According to DFT-HSE06, Sc<sub>2</sub>PBi in P6<sub>3</sub>/mmc, No. 194 (biaxial ε<sub>∥</sub> = +1%, (11-20) plane) has a lowest optical phonon at the zone centre (negative if imaginary) of 58.28 cm⁻¹.
According to DFT (LDA), CaNi<sub>3</sub>Al<sub>2</sub> in P6/mmm, No. 191 (4 GPa) has a volume of 14 Å³/atom.
According to MVS, SrCoF<sub>6</sub> in R-3m, No. 166 has a net moment of 0.6 μB/atom.
At the DFT-PBEsol level, NbTi2MoB4 in Amm2 (remark: without LO-TO splitting) shows a top optical phonon of 723 cm-1.
At the optPBE-vdW level, Ag2TlPBr6 in R-3 shows a calculated smallest direct gap of 2.030 eV.
According to DFT-r2SCAN, BeAuVO4 in I-4 (remark: doubtful) has a mean electron mass of 1.21 m_e.
According to DFT-PBEsol, HgZn2S3 in C2 has a transverse speed of sound in a polycrystal of 2.192 km/s and an elastic Debye temperature of 272.3 K.
According to DFT-PBEsol, Ga<sub>2</sub>Al<sub>3</sub>Se<sub>8</sub> in C2/m, No. 12 (remark: without LO-TO splitting) has a top optical phonon of 337 cm-1.
At the DFT-PBEsol level, Ir<sub>5</sub>Co in P4/mmm, No. 123 shows a bulk modulus of 355 GPa.
At the DFT-PBEsol level, Ti<sub>3</sub>NbIr<sub>2</sub> in Cmmm, No. 65 shows a calculated band gap of 0.0 eV.
At the WC level, Mo<sub>6</sub>As<sub>5</sub>P in P-62m, No. 189 shows a density of states within about 0.4 eV of the Fermi level of 0.465 states/eV per atom.
At the DFT-r2SCAN level, Zr<sub>4</sub>Ti<sub>4</sub>SiGe<sub>3</sub> in I4mm, No. 107 shows an energy of formation of -0.8 eV/atom.
At the DFT-r2SCAN level, CsK<sub>2</sub>Cl<sub>3</sub> in P-3m1, No. 164 (using the CsK<sub>2</sub>Br<sub>3</sub> cell parameters) shows a lowest optical phonon at the zone centre (negative if imaginary) of 40.65 cm⁻¹.
According to DFT-PBEsol, TaW<sub>2</sub>NbP<sub>4</sub> in P-6m2, No. 187 has a phonon-limited resistivity at 300 K of 15 μΩ cm.
At the DFT (LDA) level, ZnCdS<sub>2</sub> in P-4m2, No. 115 shows a calculated band gap of 1.2 eV.
According to DFT-HSE06, Pb<sub>3</sub>Sn<sub>2</sub>S<sub>2</sub>Se<sub>3</sub> in R3m, No. 160 has a calculated band gap of 0.3 eV.